## marcasite-type RuTe<sub>2</sub> (Pnnm, no. 58)
QSGW results
E<sub>g</sub>^dir (QSGW): 1.77 eV

## Rb<sub>2</sub>SiAs<sub>2</sub> (Ibam, no. 72)
AMSET without the carriers' screening of phonons (r2SCAN's bands fitted to HSE06's, with spin-orbit coupling) results
AMSET hole drift mobility at T = 600 K: 3 cm²/(V s)
peak thermoelectric power factor (PF) for holes calculated with AMSET at 600 K: 3.2 μW/(cm K²)
p-type Seebeck coefficient S (10¹⁹ cm⁻³, 600 K, AMSET): 420 μV/K
peak p-type ZT at 600 K with an assumed lattice thermal conductivity: 0.15
second-best-axis μ<sub>p</sub> at 600 K computed with AMSET: 1 cm²/(V s)
polar optical phonon scattering rate of holes in the pure crystal at 600 K: 478.0 per ps

## pseudowollastonite-type BaGeO<sub>3</sub> (C2/c, no. 15)
r²SCAN results
density: 4.68 g/cc
energy relative to competing phases: -32 meV/atom
E<sub>coh</sub>: 5.39 eV/atom
experiment: BaGeO3 (hexagonal): density 4.73 g/cm³

## CsNaTiO<sub>3</sub> (Cmcm, no. 63), temperature: 300
HSE results
lattice part of the thermal conductivity parallel to c at room temperature (Boltzmann transport theory, HSE06 hybrid DFT): 6.42 W/(m·K)

## Rh<sub>4</sub>Zn<sub>3</sub>Sb (I4/mmm, no. 139), (116) face
r²SCAN results
workfunction: 4.58 eV

## Mg<sub>2</sub>ScSbO<sub>6</sub> (R3, no. 146)
r²SCAN results
density: 4.71 g/cc
energy relative to competing phases: -4 meV/atom
E<sub>coh</sub>: 5.45 eV/atom

## La<sub>5</sub>Si<sub>2</sub>Te<sub>2</sub> (Cmce, no. 64)
r²SCAN results
modulus of rigidity: 25 GPa
elastic modulus (E): 65 GPa

## Y<sub>3</sub>MnO<sub>7</sub> (C222<sub>1</sub>, no. 20)
HSE results
theoretical minimum vertical gap between the valence and conduction bands: 1.87 eV
theoretical band gap in the presence of spin-orbit coupling: 1.87 eV

## AgHg<sub>2</sub>BSe<sub>4</sub> (I-4, no. 82)
r2SCAN+rVV10 results
density: 7.30 g/cc
energy relative to competing phases: 49 meV/atom
E<sub>coh</sub>: 2.87 eV/atom

## LiBS<sub>2</sub> (I-42d, no. 122)
r²SCAN results
density: 2.30 g/cc
energy relative to competing phases: 3 meV/atom
E<sub>coh</sub>: 4.34 eV/atom

## Li2EuGeS4 (I-42m), (110) surface
r²SCAN results
surface energy: 0.57 J/m²

## MgRhP (P2<sub>1</sub>3, no. 198)
r²SCAN results
transport spin polarisation P<sub>t</sub> (negative for minority spin): 0.00 %
lowest plasma frequency ω<sub>p</sub> along any direction: 2.87 eV
max. eigenvalue of the ω<sub>p</sub> tensor: 2.87 eV
resistivity–mean free path product: 29.3 10⁻¹⁶ Ω m²
ρ<sub>0λ</sub> along the optimal transport axis: 29.3 10⁻¹⁶ Ω m²
ρλ along the worst axis: 29.3 10⁻¹⁶ Ω m²